Computed values

| compound | system | theory | remark | result |
|---|---|---|---|---|
| (0001) face of ruthenium with 25% of its hcp hollows filled by oxygen in a 2×2 superstructure | C atom (in C7H9Ru; bonded to 3 C and Ru) of the adsorbed product of the step Ru(EtCp)2 → Ru(EtCp)* + EtCp*, 0.99 nm⁻² coverage | RPBE ΔSCF on r2SCAN+rVV10 geometries | not checked against measurements; the product may have lower forms | core-level C 1s binding-energy shift (relative to C bonded to 3 C and Ru in gaseous Ru(EtCp)2, after adding the adsorbate-free surface's work function) 0.00 eV |
| amorphous Si3N4 with surface densities of 4.3 NH2 and 4.3 NH per nm² | reaction [C5H7O2]* + Ru(tmm)(CO)3 → [C5H7O2]Ru(tmm)(CO)2* + CO (Ru(tmm)(CO)3 = tricarbonyl(trimethylenemethane)ruthenium) at a full inhibitor layer of acetylacetone (enol) (bound by Hacac + NH2* → C5H7O2* + NH3; 3.4 per nm²), less one molecule per cell,, 1.16 nm² periodic slab model | HSE06-D3(BJ)//r2SCAN+rVV10 | not checked against measurements; an unconfirmed saddle; its edge-sharing tetrahedra may be unusually reactive; one patch of a glass that a learned potential made; the slab has a lower form | TS energy relative to separated reactants 1.27 eV; activation barrier from the adsorbed state 1.86 eV |
| bare W(110) | reaction Hf(NMe2)4 → Hf(NMe2)3* + NMe2* (Hf(NMe2)4 = tetrakis(dimethylamido)hafnium) at a full inhibitor layer of pyridine (bound by pyridine → C5H4N* + ½ H2; 4.7 per nm²), less one molecule per cell,, 1.48 nm² cell | r2SCAN+rVV10 | not checked against measurements; the inhibitors move aside, over an unknown barrier | TS energy relative to separated reactants 1.47 eV; activation barrier from the adsorbed state 2.62 eV; ΔE_TS = E_TS(with inhibitor) − E_TS(without inhibitor), best site on each surface 5.05 eV; adsorbed-product state energy with respect to the isolated reactants 0.17 eV |
| an isolated pair of neutral Ag and Lu atoms | lowest electronic state found, relative to the separate atoms | scalar-relativistic PBE0 | not checked against measurements | energy relative to the separated atoms at R = 0.4 Å 7520.3 eV; energy relative to the separated atoms at R = 0.45 Å 5211.5 eV; energy relative to the separated atoms at R = 0.5 Å 3657.1 eV; energy relative to the separated atoms at R = 0.6 Å 1946.2 eV; energy relative to the separated atoms at R = 0.7 Å 1105.5 eV; energy relative to the separated atoms at R = 0.8 Å 642.5 eV |